With vdW-DF-cx, we obtain for ZrGeTe4 in Cmc21 a formation enthalpy of -0.53 eV/atom.